Crystal	Functional	Remark	Result
trigonal AgScSe2 (0001)/trigonal La2O3 (0001)	r2SCAN+rVV10	-	ideal work of separation 0.885 J/m^2; shortest distance across the interface 2.17 Å; interface dipole potential 0.156 eV
Fm-3m SrSe(100) on Pm-3m SrTiO3(100)	r2SCAN+rVV10 with HSE06 band edges	-	valence band offset (SrSe relative to SrTiO3) 2.19 eV; conduction band offset (SrSe relative to SrTiO3) 1.79 eV
cubic Ar (111)/cubic HfO2 (111)	r2SCAN+rVV10	-	ideal work of separation 0.207 J/m^2; shortest distance across the interface 3.61 Å; interface dipole potential -0.302 eV
GaAs/In0.375Al0.0625Ga0.5625As0.625P0.375 interface on GaAs(001)	HSE06 with spin–orbit coupling	-	conduction band offset (In0.375Al0.0625Ga0.5625As0.625P0.375 relative to GaAs) -0.0355 eV; valence band offset (GaAs relative to In0.375Al0.0625Ga0.5625As0.625P0.375) 0.0979 eV; calculated bandgap of GaAs 1.30 eV; calculated bandgap of In0.375Al0.0625Ga0.5625As0.625P0.375 1.37 eV
I4/mcm Hf2Ge(211) on R-3m RbDyS2(0001)	r2SCAN+rVV10	-	shortest distance across the interface 3.78 Å; interface dipole potential 2.38 eV
tetragonal CdSnAs2 (110) deposited on chalcopyrite CuInTe2 (110)	r2SCAN+rVV10 with HSE06 band edges	-	valence band offset (CdSnAs2 relative to CuInTe2) -0.0843 eV; conduction band offset (CdSnAs2 relative to CuInTe2) -0.724 eV
BiOI on MoS2	r2SCAN+rVV10 with HSE06 band edges	this method failed a lab check: barrier for holes	valence band offset (MoS2 relative to BiOI) 0.552 eV
cubic TaC (100)/tetragonal HgI2 (001)	r2SCAN+rVV10	-	shortest distance across the interface 3.02 Å; interface dipole potential -1.07 eV
Fe/HfO2	r²SCAN	a learned potential made the glass; this method failed a lab check: effective work function on HfO₂	effective work function 4.15 eV
cubic GaP (110) deposited on cubic LaN (100)	r2SCAN+rVV10 with HSE06 band edges	-	valence band offset (GaP relative to LaN) -0.0213 eV; conduction band offset (GaP relative to LaN) 1.55 eV
R-3 NaBiO3(0001) on P-3m1 MgO2H2(0001)	r2SCAN+rVV10	-	ideal work of separation 0.823 J/m^2; shortest distance across the interface 2.08 Å; interface dipole potential 0.514 eV
tetragonal NbP (101)/hexagonal BeO (11-20)	r2SCAN+rVV10	-	shortest distance across the interface 2.33 Å; interface dipole potential 0.543 eV